Computed values

Compound, Case, Method, Remark, Initial-state O 1s core-level shift (CLS) from the mean O binding energy in the defect-free film [eV], Initial-state O 1s core-level binding energy shift relative to the same atom in the defect-free structure [eV]
non-crystalline InGaZnO₄, "O atom (bonded to 1 In and 3 Zn; 3.36 Å from the defect) at an O vacancy (charge +2; the missing O was bonded to 2 In and 2 Zn; nearest metals Zn at 2.2 Å, In at 2.4 Å, In at 2.4 Å, Ga at 3.0 Å and Zn at 3.5 Å)", r²SCAN, "not checked against measurements; a learned potential made the glass; includes a lasting rearrangement of the glass; without the cell's charged background, about 0.2 eV higher per unit of positive charge; with the core hole its sign may differ", -0.16, -0.43